Relaxed structures from a DFT study of the reaction O-La(C5H5)2* + H2O → O-La(C5H5)(OH)* + CpH (co-reactant's ligand exchange; following O-H* + LaCp3 → O-La(C5H5)2* + CpH; the grafted La is bonded to two O and two OH of the surface) on α-cristobalite SiO2(101) with 4.9 single silanols per nm²

They can include metastable forms, forms that only their symmetry keeps from distorting, and reference structures, such as a clean host or a free molecule. Many lattices were held, and may come from another functional. Learned potentials proposed many of the starting structures, and made any amorphous part.

A slab (10 C, 27 H, 1 La, 65 O and 32 Si atoms), relaxed in r2SCAN+rVV10 with the first 40 atoms held:
135
Lattice="12.8567 0 0 -2.0524 12.6918 0 0 0 25" pbc="T T F"
H 7.08 2.814 6
H 3.353 5.987 6
H -0.375 9.16 6
H 8.755 12.333 6
H 1.73 0.184 6.474
H 10.859 3.357 6.474
H 7.132 6.53 6.474
H 3.405 9.703 6.474
O 5.86 1.102 7.332
O 2.133 4.275 7.332
O 11.262 7.448 7.332
O 7.535 10.621 7.332
Si 6.589 2.542 7.355
Si 2.862 5.715 7.355
Si -0.866 8.888 7.355
Si 8.264 12.061 7.355
Si 2.254 0.294 7.843
O 9.266 0.518 7.774
Si 11.383 3.467 7.843
O 5.539 3.691 7.774
Si 7.656 6.64 7.843
O 1.812 6.864 7.774
Si 3.929 9.813 7.843
O 10.942 10.037 7.774
O 0 2.816 7.898
O 9.129 5.989 7.898
O 5.402 9.162 7.898
O 1.675 12.335 7.898
Si 5.232 0.017 8.345
O 2.383 1.84 8.29
Si 1.505 3.19 8.345
O 11.512 5.013 8.29
Si 10.634 6.363 8.345
O 7.785 8.186 8.29
Si 6.907 9.536 8.345
O 4.058 11.358 8.29
O 7.806 2.577 8.414
O 4.078 5.75 8.414
O 0.351 8.923 8.414
O 9.48 12.096 8.414
Si 5.373 4.892 8.839
Si 1.647 8.065 8.844
Si 10.781 11.239 8.848
Si 9.107 1.721 8.855
O 10.407 2.678 8.864
O 6.677 5.848 8.868
O 2.957 9.015 8.87
O -0.77 12.189 8.867
O 5.321 0.656 9.823
O 1.556 3.819 9.831
O 10.658 6.982 9.839
O 6.885 10.135 9.85
O 5.122 4.285 10.304
O 1.407 7.487 10.329
O 10.584 10.652 10.34
O 8.947 1.146 10.359
O 0.128 2.126 11.219
O 1.89 11.64 11.212
Si 4.642 0.411 11.259
Si 0.933 3.534 11.292
O 9.261 5.332 11.323
Si 10.076 6.728 11.323
Si 6.347 9.929 11.356
O 5.594 8.504 11.486
O 3.591 1.579 11.565
O -0.089 4.734 11.652
O 9.068 7.933 11.709
O 5.301 11.101 11.743
Si 5.676 4.424 11.809
Si 1.984 7.643 11.827
Si -1.696 10.851 11.839
Si 9.461 1.349 11.884
O 7.161 3.788 11.885
O 3.455 6.978 11.897
O -0.221 10.205 11.973
O 10.929 0.721 12.11
O 5.831 5.981 12.237
O 2.148 9.2 12.247
O -1.574 12.41 12.23
O 9.547 2.906 12.304
Si 8.644 4.249 12.35
Si 1.315 10.582 12.284
O 5.786 0.444 12.424
Si 12.482 1.086 12.359
O 2.073 3.497 12.432
O 11.266 6.724 12.414
Si 4.956 7.324 12.37
O 7.593 10.012 12.381
O 8.417 0.565 12.841
Si 3.398 2.627 12.818
O 4.665 3.665 12.796
Si -0.269 5.863 12.801
O 0.99 6.885 12.841
Si 8.876 9.115 12.795
Si 5.072 12.293 12.813
O 10.174 10.075 12.854
O 1.523 11.326 13.727
O -0.173 1.744 13.835
O 8.656 4.942 13.82
H 7.005 2.601 13.934
O 4.966 7.817 13.937
H 0.737 1.764 14.168
O 3.282 1.856 14.193
H -0.636 4.277 14.33
O -0.405 5.21 14.272
O 8.559 8.531 14.279
O 4.698 11.76 14.301
H 8.258 4.419 14.533
H 8.818 7.624 14.475
H 1.221 10.885 14.534
H 4.716 7.148 14.582
H 5.312 11.093 14.751
H 5.725 9.12 14.855
C 6.796 2.529 14.992
H 7.057 9.76 15.235
H 5.091 3.939 15.258
O 6.102 9.878 15.343
La 4.801 0.58 15.402
H 8.242 0.976 15.679
C 5.771 3.218 15.687
C 7.418 1.64 15.905
H -0.38 11.682 16.003
H 1.677 9.933 16.286
C 0.514 11.825 16.599
C 1.597 10.922 16.728
C 5.744 2.734 17.009
C 6.764 1.76 17.143
C 2.835 0.251 17.418
H 2.19 1.111 17.546
C 2.533 11.485 17.627
H 5.07 3.062 17.79
H 3.46 11.026 17.948
H 7.008 1.213 18.044
C 4.072 0.032 18.064
H 4.54 0.694 18.779

A slab (10 C, 27 H, 1 La, 65 O and 32 Si atoms), relaxed in r2SCAN+rVV10 with the first 40 atoms held:
135
Lattice="12.8567 0 0 -2.0524 12.6918 0 0 0 25" pbc="T T F"
H 7.08 2.814 6
H 3.353 5.987 6
H -0.375 9.16 6
H 8.755 12.333 6
H 1.73 0.184 6.474
H 10.859 3.357 6.474
H 7.132 6.53 6.474
H 3.405 9.703 6.474
O 5.86 1.102 7.332
O 2.133 4.275 7.332
O 11.262 7.448 7.332
O 7.535 10.621 7.332
Si 6.589 2.542 7.355
Si 2.862 5.715 7.355
Si -0.866 8.888 7.355
Si 8.264 12.061 7.355
Si 2.254 0.294 7.843
O 9.266 0.518 7.774
Si 11.383 3.467 7.843
O 5.539 3.691 7.774
Si 7.656 6.64 7.843
O 1.812 6.864 7.774
Si 3.929 9.813 7.843
O 10.942 10.037 7.774
O 0 2.816 7.898
O 9.129 5.989 7.898
O 5.402 9.162 7.898
O 1.675 12.335 7.898
Si 5.232 0.017 8.345
O 2.383 1.84 8.29
Si 1.505 3.19 8.345
O 11.512 5.013 8.29
Si 10.634 6.363 8.345
O 7.785 8.186 8.29
Si 6.907 9.536 8.345
O 4.058 11.358 8.29
O 7.806 2.577 8.414
O 4.078 5.75 8.414
O 0.351 8.923 8.414
O 9.48 12.096 8.414
Si 5.372 4.89 8.836
Si 9.106 1.72 8.856
O 10.408 2.676 8.865
O 6.678 5.844 8.867
Si 1.656 8.065 8.853
O 2.953 9.027 8.865
Si 10.778 11.238 8.851
O -0.771 12.187 8.868
O 5.292 0.663 9.819
O 1.531 3.817 9.833
O 10.678 6.969 9.839
O 6.878 10.192 9.829
O 5.107 4.257 10.287
O 10.556 10.656 10.344
O 8.929 1.154 10.361
O 1.512 7.49 10.357
Si 4.589 0.454 11.249
O 0.09 2.146 11.249
O 1.789 11.703 11.216
Si 0.893 3.559 11.293
O 9.227 5.33 11.305
Si 10.043 6.727 11.3
O 5.511 8.502 11.281
Si 6.27 9.932 11.3
O 3.568 1.65 11.549
O -0.122 4.774 11.636
O 9.03 7.95 11.605
O 5.225 11.087 11.747
Si 5.65 4.448 11.789
Si 9.411 1.353 11.897
O 7.124 3.793 11.901
Si 1.981 7.707 11.893
Si 11.074 10.849 11.865
O -0.301 10.221 12.03
O 10.881 0.739 12.139
O 5.835 6.021 12.115
O 3.452 7.103 12.188
O 9.497 2.909 12.325
Si 8.609 4.261 12.348
O 2.086 9.282 12.26
Si 1.23 10.647 12.298
O -1.656 12.407 12.262
O 5.743 0.475 12.4
Si 12.433 1.105 12.384
O 2.031 3.546 12.435
O 11.198 6.733 12.429
Si 5.025 7.388 12.354
O 7.478 9.949 12.376
Si 8.782 9.069 12.744
O 8.36 0.554 12.835
Si 3.366 2.689 12.81
O 4.626 3.736 12.797
Si -0.311 5.896 12.794
O 0.92 6.95 12.836
Si 5.006 12.293 12.806
O 10.064 10.053 12.853
O 1.439 11.406 13.734
O 8.628 4.981 13.808
O -0.213 1.764 13.858
O 5.385 7.908 13.867
H 6.989 2.621 13.97
H 6.34 7.927 14.066
O 8.389 8.334 14.149
H 0.702 1.815 14.172
O 3.246 1.909 14.18
H -0.673 4.303 14.319
O -0.426 5.232 14.261
O 4.583 11.815 14.294
H 8.839 7.503 14.351
H 8.232 4.472 14.531
H 1.007 11.05 14.523
H 4.827 10.983 14.814
C 6.762 2.547 15.025
H 4.902 8.975 15.147
H 5.095 4.007 15.278
La 4.737 0.637 15.396
H 8.161 0.956 15.721
C 5.744 3.258 15.709
O 4.921 9.75 15.747
C 7.353 1.64 15.941
H -0.362 11.429 16.015
H 4.144 9.688 16.313
H 1.835 9.896 16.327
C 0.525 11.68 16.589
C 1.679 10.88 16.76
C 5.689 2.769 17.027
C 6.686 1.772 17.171
C 2.73 0.148 17.379
H 2.005 0.946 17.478
C 2.543 11.547 17.658
H 5.016 3.114 17.802
C 3.968 0.059 18.049
H 3.498 11.19 18.027
H 6.907 1.217 18.074
H 4.361 0.777 18.754

A slab (10 C, 27 H, 1 La, 65 O and 32 Si atoms), relaxed in r2SCAN+rVV10 with the first 40 atoms held:
135
Lattice="12.8567 0 0 -2.0524 12.6918 0 0 0 25" pbc="T T F"
H 7.08 2.814 6
H 3.353 5.987 6
H -0.375 9.16 6
H 8.755 12.333 6
H 1.73 0.184 6.474
H 10.859 3.357 6.474
H 7.132 6.53 6.474
H 3.405 9.703 6.474
O 5.86 1.102 7.332
O 2.133 4.275 7.332
O 11.262 7.448 7.332
O 7.535 10.621 7.332
Si 6.589 2.542 7.355
Si 2.862 5.715 7.355
Si -0.866 8.888 7.355
Si 8.264 12.061 7.355
Si 2.254 0.294 7.843
O 9.266 0.518 7.774
Si 11.383 3.467 7.843
O 5.539 3.691 7.774
Si 7.656 6.64 7.843
O 1.812 6.864 7.774
Si 3.929 9.813 7.843
O 10.942 10.037 7.774
O 0 2.816 7.898
O 9.129 5.989 7.898
O 5.402 9.162 7.898
O 1.675 12.335 7.898
Si 5.232 0.017 8.345
O 2.383 1.84 8.29
Si 1.505 3.19 8.345
O 11.512 5.013 8.29
Si 10.634 6.363 8.345
O 7.785 8.186 8.29
Si 6.907 9.536 8.345
O 4.058 11.358 8.29
O 7.806 2.577 8.414
O 4.078 5.75 8.414
O 0.351 8.923 8.414
O 9.48 12.096 8.414
Si 9.099 1.717 8.847
Si 5.377 4.896 8.841
O 10.407 2.669 8.87
O 6.684 5.846 8.866
Si 1.653 8.066 8.852
O 2.955 9.024 8.868
Si 10.778 11.239 8.855
O -0.77 12.188 8.867
O 5.301 0.644 9.832
O 10.675 6.972 9.841
O 6.933 10.2 9.816
O 1.524 3.773 9.855
O 8.837 1.123 10.323
O 5.147 4.33 10.327
O 1.479 7.493 10.353
O 10.577 10.66 10.352
O 5.579 8.429 11.18
O 1.789 11.684 11.226
Si 4.618 0.416 11.268
Si 0.932 3.531 11.343
O 9.339 5.263 11.328
Si 10.076 6.702 11.312
Si 6.303 9.872 11.257
O 0.134 2.127 11.382
O 3.632 1.629 11.604
O -0.07 4.763 11.679
O 9.023 7.878 11.66
O 5.21 11 11.66
Si 9.415 1.253 11.827
Si 5.711 4.499 11.829
O 10.88 0.603 11.892
O 7.183 3.838 11.917
Si 2.006 7.697 11.872
Si 11.077 10.844 11.882
O 3.484 7.088 12.079
O -0.297 10.207 12.057
O 9.516 2.797 12.289
O 5.871 6.05 12.264
Si 5.035 7.427 12.34
O 2.103 9.267 12.259
Si 1.236 10.626 12.312
O -1.659 12.386 12.323
O 5.775 0.379 12.428
Si 12.351 1.049 12.424
Si 8.7 4.189 12.352
O 11.25 6.743 12.425
O 7.475 9.908 12.368
O 2.11 3.555 12.452
Si 5.048 12.18 12.745
O 8.399 0.433 12.797
Si 3.446 2.702 12.831
O 4.703 3.74 12.815
Si -0.265 5.91 12.804
Si 8.783 9.039 12.763
O 10.067 10.017 12.843
O 0.993 6.921 12.857
O 8.81 4.85 13.84
O 5.232 8.16 13.787
O 1.471 11.376 13.754
O 12.191 1.603 13.909
H 7.107 2.469 13.854
H 6.134 8.139 14.141
O 3.365 1.969 14.237
O 8.392 8.37 14.197
O 4.709 11.553 14.228
O -0.391 5.274 14.297
H 4.777 10.591 14.312
H 8.837 7.552 14.441
H 0.036 2.044 14.472
H 8.381 4.333 14.541
H 11.66 4.777 14.479
H 0.974 11.066 14.523
C 6.926 2.396 14.917
H 1.941 2.583 15.057
H 0.94 3.777 15.119
H 5.34 3.929 15.249
La 4.832 0.581 15.408
O 1.059 2.859 15.4
H 8.288 0.746 15.548
C 5.976 3.152 15.649
C 7.515 1.458 15.802
H -0.43 11.909 15.974
H 1.539 10.078 16.392
C 0.457 12.031 16.587
C 1.485 11.082 16.8
C 5.964 2.665 16.97
C 6.914 1.618 17.065
C 2.805 0.484 17.362
H 2.198 1.379 17.415
C 2.416 11.642 17.705
H 5.348 3.042 17.776
H 7.152 1.054 17.957
C 4.005 0.235 18.063
H 3.305 11.154 18.086
H 4.481 0.906 18.764

A slab (10 C, 25 H, 1 La, 64 O and 32 Si atoms), relaxed in r2SCAN+rVV10 with the first 40 atoms held:
132
Lattice="12.8567 0 0 -2.0524 12.6918 0 0 0 25" pbc="T T F"
H 7.08 2.814 6
H 3.353 5.987 6
H -0.375 9.16 6
H 8.755 12.333 6
H 1.73 0.184 6.474
H 10.859 3.357 6.474
H 7.132 6.53 6.474
H 3.405 9.703 6.474
O 5.86 1.102 7.332
O 2.133 4.275 7.332
O 11.262 7.448 7.332
O 7.535 10.621 7.332
Si 6.589 2.542 7.355
Si 2.862 5.715 7.355
Si -0.866 8.888 7.355
Si 8.264 12.061 7.355
Si 2.254 0.294 7.843
O 9.266 0.518 7.774
Si 11.383 3.467 7.843
O 5.539 3.691 7.774
Si 7.656 6.64 7.843
O 1.812 6.864 7.774
Si 3.929 9.813 7.843
O 10.942 10.037 7.774
O 0 2.816 7.898
O 9.129 5.989 7.898
O 5.402 9.162 7.898
O 1.675 12.335 7.898
Si 5.232 0.017 8.345
O 2.383 1.84 8.29
Si 1.505 3.19 8.345
O 11.512 5.013 8.29
Si 10.634 6.363 8.345
O 7.785 8.186 8.29
Si 6.907 9.536 8.345
O 4.058 11.358 8.29
O 7.806 2.577 8.414
O 4.078 5.75 8.414
O 0.351 8.923 8.414
O 9.48 12.096 8.414
Si 5.373 4.895 8.843
Si 9.106 1.72 8.854
O 10.409 2.675 8.867
O 6.683 5.843 8.867
Si 1.653 8.065 8.85
O 2.953 9.025 8.867
Si 10.778 11.238 8.851
O -0.771 12.187 8.868
O 5.298 0.637 9.834
O 1.533 3.803 9.84
O 10.665 6.963 9.844
O 6.923 10.191 9.822
O 5.109 4.33 10.323
O 1.468 7.485 10.345
O 10.555 10.658 10.343
O 8.916 1.149 10.356
O 0.075 2.133 11.243
O 5.539 8.443 11.198
O 1.748 11.694 11.221
Si 4.585 0.423 11.259
Si 0.891 3.54 11.299
O 9.25 5.301 11.327
Si 10.045 6.711 11.311
Si 6.281 9.879 11.263
O 3.6 1.644 11.562
O -0.117 4.758 11.646
O 9.02 7.921 11.632
O 5.205 11.031 11.651
Si 5.635 4.494 11.839
Si 9.391 1.325 11.895
O 7.106 3.828 11.924
Si 1.965 7.693 11.872
Si 11.053 10.845 11.87
O 10.865 0.723 12.134
O 3.442 7.091 12.101
O -0.328 10.206 12.053
O 2.071 9.267 12.242
O 5.815 6.047 12.268
Si 1.207 10.624 12.301
O -1.67 12.401 12.273
O 5.73 0.381 12.429
Si 12.415 1.097 12.382
O 9.45 2.871 12.352
O 2.021 3.501 12.449
Si 8.603 4.25 12.371
O 11.209 6.728 12.428
Si 4.994 7.432 12.352
O 7.448 9.914 12.38
Si 5.015 12.2 12.744
O 8.346 0.482 12.808
Si 3.374 2.673 12.827
O 4.609 3.744 12.817
Si -0.307 5.884 12.801
O 0.929 6.931 12.838
Si 8.764 9.05 12.762
O 10.029 10.058 12.846
O 1.439 11.359 13.749
O 8.647 4.963 13.833
O 5.202 8.162 13.8
O -0.247 1.763 13.855
H 6.986 2.512 13.877
H 0.665 1.818 14.177
O 3.273 1.879 14.191
H 6.104 8.134 14.154
O 8.403 8.348 14.185
O 4.685 11.559 14.222
H -0.683 4.295 14.325
O -0.43 5.222 14.268
H 4.756 10.598 14.302
H 8.794 7.484 14.363
H 1.002 10.99 14.531
H 8.247 4.453 14.554
C 6.796 2.421 14.937
H 5.183 3.922 15.28
La 4.734 0.559 15.392
H 8.181 0.784 15.556
C 5.831 3.151 15.673
C 7.397 1.482 15.814
H -0.429 11.587 16.018
H 1.692 9.926 16.359
C 0.465 11.783 16.603
C 1.571 10.919 16.779
C 5.821 2.648 16.988
C 6.791 1.619 17.076
C 2.738 0.248 17.384
H 2.063 1.089 17.476
C 2.473 11.542 17.672
H 5.197 3.005 17.797
H 7.034 1.048 17.963
H 3.408 11.124 18.025
C 3.97 0.089 18.056
H 4.404 0.788 18.757

A slab (5 C, 21 H, 1 La, 65 O and 32 Si atoms), relaxed in r2SCAN+rVV10 with the first 40 atoms held:
124
Lattice="12.8567 0 0 -2.0524 12.6918 0 0 0 25" pbc="T T F"
H 7.08 2.814 6
H 3.353 5.987 6
H -0.375 9.16 6
H 8.755 12.333 6
H 1.73 0.184 6.474
H 10.859 3.357 6.474
H 7.132 6.53 6.474
H 3.405 9.703 6.474
O 5.86 1.102 7.332
O 2.133 4.275 7.332
O 11.262 7.448 7.332
O 7.535 10.621 7.332
Si 6.589 2.542 7.355
Si 2.862 5.715 7.355
Si -0.866 8.888 7.355
Si 8.264 12.061 7.355
Si 2.254 0.294 7.843
O 9.266 0.518 7.774
Si 11.383 3.467 7.843
O 5.539 3.691 7.774
Si 7.656 6.64 7.843
O 1.812 6.864 7.774
Si 3.929 9.813 7.843
O 10.942 10.037 7.774
O 0 2.816 7.898
O 9.129 5.989 7.898
O 5.402 9.162 7.898
O 1.675 12.335 7.898
Si 5.232 0.017 8.345
O 2.383 1.84 8.29
Si 1.505 3.19 8.345
O 11.512 5.013 8.29
Si 10.634 6.363 8.345
O 7.785 8.186 8.29
Si 6.907 9.536 8.345
O 4.058 11.358 8.29
O 7.806 2.577 8.414
O 4.078 5.75 8.414
O 0.351 8.923 8.414
O 9.48 12.096 8.414
Si 5.374 4.895 8.847
Si 9.107 1.722 8.852
O 10.408 2.676 8.866
O 6.682 5.844 8.865
Si 1.652 8.065 8.852
O 2.953 9.024 8.866
Si 10.778 11.237 8.853
O -0.772 12.187 8.867
O 5.288 0.615 9.844
O 1.529 3.819 9.831
O 10.66 6.967 9.842
O 6.926 10.192 9.82
O 5.127 4.329 10.331
O 1.468 7.492 10.348
O 10.553 10.657 10.344
O 8.919 1.161 10.358
O 0.072 2.143 11.226
O 5.507 8.47 11.198
Si 4.56 0.428 11.267
Si 0.872 3.558 11.281
O 9.211 5.329 11.316
Si 10.027 6.73 11.305
Si 6.267 9.895 11.255
O 1.711 11.71 11.279
O 3.603 1.68 11.542
O -0.148 4.766 11.621
O 9.01 7.949 11.62
O 5.204 11.071 11.614
Si 9.394 1.354 11.895
Si 5.63 4.511 11.855
Si 1.948 7.702 11.881
Si 11.047 10.851 11.874
O 7.096 3.84 11.991
O 10.863 0.748 12.141
O 3.426 7.099 12.114
O -0.345 10.199 12.066
O 9.455 2.902 12.349
O 5.806 6.071 12.26
O 2.055 9.272 12.263
O -1.673 12.413 12.257
O 5.715 0.401 12.443
Si 12.42 1.111 12.373
O 2.006 3.542 12.427
Si 8.602 4.278 12.381
O 11.185 6.733 12.429
Si 4.976 7.452 12.354
O 7.422 9.929 12.383
Si 1.182 10.624 12.365
Si 5.022 12.226 12.718
O 8.336 0.524 12.807
Si 3.351 2.707 12.805
O 4.592 3.77 12.83
Si -0.332 5.883 12.789
O 0.905 6.927 12.83
Si 8.746 9.07 12.756
O 10.003 10.084 12.846
O -0.222 1.792 13.837
O 8.689 5.009 13.833
O 5.196 8.181 13.8
O 1.403 11.346 13.798
H 6.101 8.156 14.145
H 0.688 1.796 14.17
O 3.228 1.893 14.156
H 7.223 2.575 14.225
O -0.468 5.198 14.244
O 8.38 8.355 14.172
O 4.709 11.574 14.194
H -0.59 4.243 14.283
H 8.784 7.496 14.349
H 4.746 10.611 14.274
H 8.373 4.507 14.595
H 1.293 11.009 14.736
La 4.753 0.511 15.186
C 6.856 2.394 15.228
H 5.204 3.875 15.432
H 8.12 0.684 15.904
C 5.781 3.064 15.856
C 7.307 1.371 16.099
O 1.718 11.518 16.287
C 5.556 2.443 17.103
H 1.502 11.017 17.075
C 6.502 1.4 17.255
H 4.805 2.732 17.828
H 6.6 0.75 18.115

A slab (5 C, 21 H, 1 La, 65 O and 32 Si atoms), relaxed in r2SCAN+rVV10 with the first 40 atoms held:
124
Lattice="12.8567 0 0 -2.0524 12.6918 0 0 0 25" pbc="T T F"
H 7.08 2.814 6
H 3.353 5.987 6
H -0.375 9.16 6
H 8.755 12.333 6
H 1.73 0.184 6.474
H 10.859 3.357 6.474
H 7.132 6.53 6.474
H 3.405 9.703 6.474
O 5.86 1.102 7.332
O 2.133 4.275 7.332
O 11.262 7.448 7.332
O 7.535 10.621 7.332
Si 6.589 2.542 7.355
Si 2.862 5.715 7.355
Si -0.866 8.888 7.355
Si 8.264 12.061 7.355
Si 2.254 0.294 7.843
O 9.266 0.518 7.774
Si 11.383 3.467 7.843
O 5.539 3.691 7.774
Si 7.656 6.64 7.843
O 1.812 6.864 7.774
Si 3.929 9.813 7.843
O 10.942 10.037 7.774
O 0 2.816 7.898
O 9.129 5.989 7.898
O 5.402 9.162 7.898
O 1.675 12.335 7.898
Si 5.232 0.017 8.345
O 2.383 1.84 8.29
Si 1.505 3.19 8.345
O 11.512 5.013 8.29
Si 10.634 6.363 8.345
O 7.785 8.186 8.29
Si 6.907 9.536 8.345
O 4.058 11.358 8.29
O 7.806 2.577 8.414
O 4.078 5.75 8.414
O 0.351 8.923 8.414
O 9.48 12.096 8.414
Si 1.651 8.064 8.85
Si 10.776 11.237 8.849
Si 9.109 1.72 8.854
O 10.408 2.679 8.864
Si 5.379 4.894 8.857
O 6.68 5.851 8.862
O 2.951 9.024 8.868
O -0.771 12.186 8.869
O 5.267 0.622 9.842
O 1.526 3.823 9.828
O 10.655 7.006 9.823
O 6.908 10.194 9.82
O 1.451 7.481 10.343
O 10.536 10.646 10.332
O 8.947 1.143 10.355
O 5.196 4.339 10.358
O 0.063 2.163 11.244
O 9.172 5.35 11.228
O 5.428 8.54 11.216
Si 4.545 0.469 11.271
Si 0.86 3.579 11.275
Si 9.969 6.76 11.257
Si 6.23 9.946 11.258
O 1.668 11.758 11.3
O 3.597 1.731 11.54
O -0.166 4.797 11.582
O 8.951 7.972 11.581
O 5.211 11.152 11.618
Si 9.405 1.375 11.895
Si 5.636 4.564 11.905
Si 1.911 7.699 11.879
Si 11.015 10.848 11.863
O 3.385 7.11 12.143
O -0.377 10.192 12.062
O 10.87 0.775 12.198
O 7.108 3.947 12.161
O 2.016 9.278 12.235
O -1.683 12.408 12.231
O 9.491 2.943 12.262
O 5.779 6.14 12.262
Si 1.148 10.63 12.329
O 5.686 0.421 12.443
Si 12.436 1.119 12.394
O 1.986 3.599 12.425
Si 8.656 4.319 12.377
O 11.122 6.77 12.392
Si 4.929 7.504 12.369
O 7.39 9.951 12.385
Si -0.406 5.909 12.734
Si 8.705 9.078 12.74
Si 5.012 12.292 12.748
O 8.326 0.592 12.813
Si 3.333 2.754 12.811
O 4.561 3.829 12.841
O 0.853 6.928 12.828
O 9.974 10.08 12.836
O 8.902 5.008 13.838
O 5.137 8.233 13.817
O 1.361 11.301 13.814
O -0.115 1.76 13.858
H 0.818 1.743 14.133
O 3.155 1.931 14.149
O 8.353 8.342 14.149
H 9.813 4.966 14.165
O -0.754 5.193 14.155
H 6.034 8.188 14.18
O 4.7 11.594 14.201
H 8.692 7.448 14.285
H 4.807 10.634 14.261
H -0.307 4.363 14.361
H 1.085 10.807 14.6
H 7.147 2.442 15.113
La 4.716 0.541 15.196
O 6.412 1.828 15.171
H 1.667 10.015 16.546
H -0.33 11.843 16.535
C 1.722 11.038 16.909
C 0.671 11.985 16.926
C 3.196 0.452 17.581
C 2.841 11.612 17.558
H 3.795 11.129 17.729
H 2.621 1.351 17.767
C 4.533 0.218 17.978
H 5.167 0.91 18.518

A slab (5 C, 21 H, 1 La, 65 O and 32 Si atoms), relaxed in r2SCAN+rVV10 with the first 40 atoms held:
124
Lattice="12.8567 0 0 -2.0524 12.6918 0 0 0 25" pbc="T T F"
H 7.08 2.814 6
H 3.353 5.987 6
H -0.375 9.16 6
H 8.755 12.333 6
H 1.73 0.184 6.474
H 10.859 3.357 6.474
H 7.132 6.53 6.474
H 3.405 9.703 6.474
O 5.86 1.102 7.332
O 2.133 4.275 7.332
O 11.262 7.448 7.332
O 7.535 10.621 7.332
Si 6.589 2.542 7.355
Si 2.862 5.715 7.355
Si -0.866 8.888 7.355
Si 8.264 12.061 7.355
Si 2.254 0.294 7.843
O 9.266 0.518 7.774
Si 11.383 3.467 7.843
O 5.539 3.691 7.774
Si 7.656 6.64 7.843
O 1.812 6.864 7.774
Si 3.929 9.813 7.843
O 10.942 10.037 7.774
O 0 2.816 7.898
O 9.129 5.989 7.898
O 5.402 9.162 7.898
O 1.675 12.335 7.898
Si 5.232 0.017 8.345
O 2.383 1.84 8.29
Si 1.505 3.19 8.345
O 11.512 5.013 8.29
Si 10.634 6.363 8.345
O 7.785 8.186 8.29
Si 6.907 9.536 8.345
O 4.058 11.358 8.29
O 7.806 2.577 8.414
O 4.078 5.75 8.414
O 0.351 8.923 8.414
O 9.48 12.096 8.414
Si 5.373 4.894 8.848
Si 1.653 8.065 8.849
Si 9.108 1.721 8.854
O 10.408 2.677 8.866
O 6.683 5.842 8.865
O 2.952 9.026 8.867
Si 10.777 11.238 8.851
O -0.771 12.186 8.868
O 5.285 0.621 9.841
O 1.533 3.822 9.829
O 10.659 6.961 9.845
O 6.927 10.196 9.818
O 5.118 4.334 10.333
O 1.471 7.482 10.342
O 10.553 10.656 10.342
O 8.931 1.158 10.36
O 0.092 2.146 11.234
O 5.513 8.477 11.196
Si 4.576 0.447 11.272
Si 0.886 3.564 11.285
O 9.226 5.321 11.339
Si 10.033 6.724 11.312
Si 6.271 9.905 11.256
O 1.7 11.739 11.29
O 3.624 1.698 11.561
O -0.136 4.772 11.624
O 9.017 7.943 11.626
O 5.215 11.077 11.627
Si 9.407 1.347 11.898
Si 5.636 4.513 11.854
Si 1.96 7.695 11.87
Si 11.047 10.85 11.87
O 7.097 3.83 11.96
O 10.884 0.754 12.147
O 3.438 7.099 12.109
O -0.343 10.193 12.06
O 5.825 6.076 12.249
O 2.065 9.274 12.231
Si 4.989 7.452 12.348
Si 1.186 10.617 12.326
O -1.657 12.409 12.256
O 5.724 0.382 12.44
Si 12.44 1.112 12.379
O 9.463 2.895 12.351
O 2.019 3.558 12.429
Si 8.593 4.258 12.381
O 11.197 6.742 12.431
O 7.433 9.928 12.38
Si 5.036 12.23 12.745
O 8.367 0.505 12.812
Si 3.365 2.729 12.823
O 4.599 3.796 12.844
Si -0.321 5.889 12.79
O 0.916 6.938 12.831
Si 8.752 9.069 12.757
O 10.013 10.081 12.848
O -0.184 1.779 13.847
O 8.646 4.977 13.844
O 5.2 8.18 13.797
O 1.405 11.29 13.814
H 6.103 8.155 14.147
H 0.735 1.801 14.158
O 3.229 1.925 14.177
O -0.462 5.21 14.247
O 8.388 8.362 14.178
O 4.725 11.543 14.205
H -0.543 4.251 14.292
H 4.794 10.579 14.257
H 8.8 7.509 14.363
H 8.217 4.503 14.565
H 1.157 10.772 14.591
La 4.805 0.542 15.178
O 6.639 1.708 15.157
H 7.585 1.654 15.311
H 1.971 10.004 16.514
H -0.081 11.763 16.678
C 2.015 11.016 16.905
C 0.938 11.927 17.011
C 3.152 11.61 17.503
H 4.131 11.156 17.597
C 3.465 0.394 17.664
H 2.876 1.27 17.907
C 4.832 0.194 17.973
H 5.477 0.895 18.488
